Simulation summary

Al3C (R-3m) / AM05 / basal-plane resistivity scaling figure of merit (ρ_0λ) 10.33 10⁻¹⁶ Ω m² / (ρλ)_c 13.99 10⁻¹⁶ Ω m²